InGaSe3 (space group Cc); DFT-PBEsol; m_e* 0.11 m₀
PbSrHfS4 (space group Cmmm); hybrid DFT (HSE06) (remark: doubtful); m_e* 0.27 m₀